Simulation summary

Experimentally, Mg2SiO4 (forsterite (olivine type), Pnma) has a density of 3.2136 g/cm³ (298 K, X-ray density, X-ray diffraction). r2SCAN predicts that Mg$_{2}$SiO$_{4}$ [Pbam] has a mass density of 3.811 g/cm^3, a mean nearest-neighbor separation of 1.862 Å, an a of 4.982 Å, a b-axis length of 8.772 Å, a c of 2.805 Å and a minimum pair distance r$_{min}$ around Mg sites of 2.039 Å.
WC gives a two-dimensional crystal of WSSe (remark: doubtful) an ionization energy of 5.0 eV.
PBE predicts that Hf$_{2}$GeO$_{6}$ [I4/mmm] (remark: doubtful) has an electronic DOS in a window of about ±0.2 eV centered on the Fermi energy of 0.013 states/eV per atom.
AM05 gives MoPt$_{5}$ [Cm] (under biaxial strain of +3% in the (001) plane, other dimensions fixed) a calculated band gap E$_{g}$ of 0.0 eV.
PBE predicts that Al2CS [R-3m] (-1% uniaxial strain along [1-100]) has an a of 3.184 Å, a c of 16.49 Å, a mass density of 3.354 g/cm^3, a mean nearest-neighbor separation of 2.202 Å, a shortest Al–X distance (X in the first shell) of 2.100 Å and a longest Al–neighbour distance in the first coordination sphere of 2.121 Å.
rSCAN gives Ge4SSe3 [Pm] (+1.2% biaxial strain in the (001) plane) an orientationally averaged effective hole mass (harmonic average) of 0.495 m_e.
r2SCAN gives Na$_{3}$LuV$_{2}$O$_{8}$ [P2$_{1}$/c] a calculated lowest unoccupied minus highest occupied band energy on the Brillouin-zone sampling grid (can exceed the band gap, 0 if smaller than 0.1 eV) of 3.74 eV.
rev-vdW-DF2 gives SnReSe4 [P2/m] a calculated band gap E$_{g}$ of 0.0 eV.
PBEsol+D3 predicts that H$_{2}$TeO$_{3}$ [P1] has an average electron effective mass of 0.84 m_e.
MACE-MPA-0 (machine-learned potential) gives Zn$_{3}$STe$_{2}$ [C222] ((001) in-plane biaxial strain of +2.4%) an energy relative to the unstrained structure of 5.540 meV atom⁻¹ and a mean biaxial stress (tension positive) of 1.386 GPa.
HSE06 gives SrSbSe$_{2}$F [P4/nmm] (under biaxial strain of +2.4% in the (001) plane, other dimensions fixed) (remark: doubtful: the step to a band edge, which was taken from another method's bands, may not hold here) a calculated minimum direct band gap of 0.205 eV.
PBEsol predicts that PbSi3CGe3 [R3m] has a calculated band gap E$_{g}$ of 0.0 eV.
rSCAN gives Ca$_{2}$AlTaO$_{6}$ [P4/mmm] a formation enthalpy of -3.3 eV per atom.
PBE gives MgZnCd2F8 [Immm] (remark: doubtful: it includes the strain energy of another functional's geometry) a formation enthalpy of -2.5 eV per atom.
PBE+D3(BJ) predicts that CdI2-type PtSe$_{2}$ has an electronic DOS in a window of about ±0.2 eV centered on the Fermi energy of 0.233 states/eV per atom.
PET-MAD-S 1.6 (machine-learned potential) predicts that Ga$_{4}$In$_{2}$N$_{3}$Sb$_{3}$ [Cm] has a V/N of 20 Å³ per atom.
PBE predicts that InWO$_{3}$ [Pm$\bar{3}$m] (+0.75% [001] uniaxial strain) (remark: doubtful) has an electronic DOS in a window of about ±0.2 eV centered on the Fermi energy of 0.240 states/eV per atom.
TPSS gives RuFe2Ni [P4/mmm] (at 20 GPa) a net magnetization of 1.3 μB/atom.
WC predicts that WTiS$_{3}$Se [P3m1] has a calculated band gap E$_{g}$ of 0.0 eV.
BLYP predicts that W$_{2}$MoSi$_{6}$ [C2/m] (+1.2% [001] uniaxial strain) has a calculated band gap E$_{g}$ of 0.0 eV.
Measurements on KCl (NaCl type, Fm-3m) at ambient pressure find a band gap of 8.5 eV. GW (G₀W₀@LDA) predicts that rock salt KCl (at 4 gigapascals) has a calculated minimum direct band gap of 8.574 eV.
Measurements on SnO2 (P42/mnm) find a band gap of 3.6 eV (bulk). LDA gives SnO$_{2}$ [P$\bar{3}$m1] a calculated band gap E$_{g}$ of 1.8 eV.
PBE predicts that CuCo$_{3}$ [P4/mmm] has an electronic DOS in a window of about ±0.2 eV centered on the Fermi energy of 1.072 states/eV per atom, a mean magnitude of the group velocity on the Fermi surface of 2.909 10⁵ m/s, a spin polarisation near the Fermi level of -71.52 % and a max. atomic spin moment m$_{s}$ of 1.701 μ_B.
PBE predicts that BaSrTiSnO$_{6}$ [P4mm] (remark: doubtful) has an orientationally averaged effective hole mass (harmonic average) of 1.285 m_e.